First-principles data

- ZrPt (No. 63), after r2SCAN structural relaxation, unit cell with a < c < b: r2SCAN (remark: the lattice has imaginary phonons at 295 K in one or more functionals) Sharvin conductance per unit area through the (001) plane 0.354 ×10¹⁵ S/m², Sharvin conductance per unit area through the (100) plane 0.503 ×10¹⁵ S/m², Sharvin conductance per unit area through the (010) plane 0.368 ×10¹⁵ S/m², Sharvin conductance per unit area through the (110) plane 0.494 ×10¹⁵ S/m², Sharvin conductance per unit area through the (101) plane 0.480 ×10¹⁵ S/m², Sharvin conductance per unit area through the (011) plane 0.349 ×10¹⁵ S/m²
- amorphous HfO₂ with 6.7 OH/nm², reaction [C2H5O]* + HfCl4 → Cl* + [C2H5O]HfCl3 at a full inhibitor layer of ethanol (bound by EtOH + OH* → C2H5O* + H2O; 5.9 per nm²), lateral cell area: 1.19 nm²: HSE06-D3(BJ)//r2SCAN+rVV10 (remark: not checked against measurements; one patch of a glass that a learned potential made) ΔE, separated reactants → separated products -0.37 eV
- otherwise clean Si(001)-2×1, with its top two layers of Ge, reaction Cl* + H* → HCl(g) (recombinative desorption) at neighbouring atoms of two dimers in one row (Ge-Cl and Ge-H), 2.36 nm² slab cell: r2SCAN+rVV10 (remark: a state with two lone dangling bonds may have a lower, spin-polarized form) zero-point vibrational energy (ZPVE) correction to the reaction energy for forming the separated products -0.06 eV
- (0001) face of beta-Si₃N₄ bearing 6.0 NH₂ and 6.0 NH species per square nanometre, surface N atom (bonded to H and Si, and to Hf of the adsorbate; 0.1 Å above the adsorbate-free surface's top heavy atom; one of 2 alike) beside the adsorbed product of the step N-H* + N-Hf(NMe2)3* → (N)2Hf(NMe2)2* + HNMe2 (earlier: Hf(NMe2)4 binds at N-H and loses NMe2 as HNMe2), adsorption density 0.67 nm⁻²: PBEsol ΔSCF on r2SCAN+rVV10 geometries (remark: its lab check passed, but had no case like this; the product may have lower forms) N 1s XPS binding energy referred to the vacuum level of the surface before adsorption and calibrated to a single measured peak 400.73 eV, ΔBE(N 1s) vs. the substrate peak 0.18 eV